First-principles data

With GGA-PBEsol, we obtain for Al substituting for Fe in ScMnFe4 (F-43m) (1 in 16) a DOS near E_F (about ±0.4 eV) of 1.102 states/eV per atom, a spin polarization ratio near the Fermi energy of 21.71 %, a total spin moment per cell of 34.47 Bohr magnetons and a highest spin moment of any atom of 3.198 Bohr magnetons.
Calculations on AuCu3Sn2Bi2 (P3m1) with PET-OMat-S (machine-learned potential) yield an elastic stiffness c44 of 26.19 GPa, a Voigt-Reuss-Hill Poisson ratio ν_VRH of 0.369, a polycrystalline longitudinal elastic wave velocity v_l of 3.067 km s⁻¹, a transverse wave speed c_T in a polycrystalline solid of 1.397 km s⁻¹ and a Θ_D (elastic) of 167.9 K.
Calculations on BiSbTe3 (Pmn21) with HSE06+D3(BJ) yield a computed max. energy gap near E_F of 0.868 eV and a computed HOMO-LUMO energy gap ΔE_HL of 0.868 eV.
Calculations on a (010)-oriented Ge3 Mo1 Si1 W1 surface (Cm) (9.8 Å thin film) with GGA-PBEsol yield a surface energy γ of 2.4 J m⁻².
Calculations on Cu3 Pt1 Zn4 (Pmma) with GGA-PBEsol yield a DOS near E_F (about ±0.4 eV) of 0.296 states/eV per atom.
Calculations on a neutral titanium monovacancy (site 1 of 2) in C2 N5 Ti4 V3 (P1̄) (28-atom cell, chemical potentials of the pure elements) with GGA-PBEsol yield a defect formation enthalpy ΔH_f of 4.1 eV.
With r2SCAN+SOC, we obtain for a neutral cadmium monovacancy (site 2 of 5) in Cd5 S4 Te2 Zn1 (P3m1) (36-atom cell, chemical potentials of the pure elements) (remark: doubtful: it includes the strain energy of another functional's geometry) a defect formation enthalpy ΔH_f of 1.8 eV.
With TASK, we obtain for a neutral Ru-on-Ga antisite in RuPtGa2 (P4/mmm) (32-atom cell) (remark: doubtful: the average over energy may be far from the value at the Fermi level itself, and can even change the other way) a DOS near E_F (about ±0.4 eV) of 0.389 states/eV per atom.
Calculations on a neutral zirconium monovacancy (next to 6 Se) in Se2 Te4 Zr3 (P3̄m1) (36-atom cell, chemical potentials of the pure elements) with rVV10 yield a defect formation enthalpy ΔH_f of 6.2 eV.
With GGA-PBEsol, we obtain for a neutral zirconium monovacancy in a sheet of S6 Ti1 Zr2 (periodic cell with 27 atoms) (remark: doubtful) a CBM depth below vacuum of 5.5 eV.
With GGA-PBEsol, we obtain for gold on the silver site (3-fold site) in Ag2 Bi1 O3 (Pnn2) (1-in-8 replacement) a cell parameter a of 6.090 Å, a lattice constant b of 6.275 Å, a c-axis lattice parameter of 9.498 Å, a mean dopant–neighbour distance over the 3 closest atoms of 2.293 Å and a ΔV/V (per-atom volumes) of 0.756 %.
Calculations on tungsten on the tin site in cubic tin(IV) oxide (Pa3̄) (1-in-8 replacement) with mBJ (remark: doubtful: the moment doesn't fit the electron count, so bands are partly filled on this k-mesh) yield a computed max. energy gap near E_F of 2.283 eV and a computed HOMO-LUMO energy gap ΔE_HL of 0.000 eV. Experiment gives undoped SnO2 (phase not stated) a band gap of 3.5 eV (before swift heavy ion irradiation).
Calculations on neutral sulfur on the tellurium site (site 2 of 2) in Pb4 S1 Se1 Te2 (P2/m) (periodic cell with 32 atoms) with MVS yield a computed max. energy gap near E_F of 0.892 eV and a computed HOMO-LUMO energy gap ΔE_HL of 0.892 eV.
Calculations on palladium on the molybdenum site in beta-molybdenum diboride (7.14% Pd doping) with TM yield a DOS near E_F (about ±0.4 eV) of 0.265 states/eV per atom.
Calculations on YNbO4 (I41/amd) with r²SCAN yield a formation energy of -3.4 eV per atom.
Calculations on ScPd5As (P4/mmm) with r²SCAN yield a cell parameter a of 4.006 Å and a c-axis lattice parameter of 6.986 Å.